According to r2SCAN+rVV10, BaSnS2 (space group Pnma) has a NN Sn–S separation of 2.54 angstrom and a NN Ba–S separation of 3.16 angstrom.
At the r2SCAN+rVV10 level, Ac2CdCl8 (space group C2/m) shows a NN Cd–Cl separation of 2.62 angstrom and a NN Ac–Cl separation of 2.86 angstrom.
According to r²SCAN, Zr2CdIn (space group Cmmm) has a NN Zr–Cd separation of 3.12 angstrom and a NN Zr–In separation of 3.12 angstrom.
At the r²SCAN level, RaMnH9 (space group P6_3/mmc) shows a NN Mn–H separation of 1.51 angstrom and a NN Ra–H separation of 2.81 angstrom.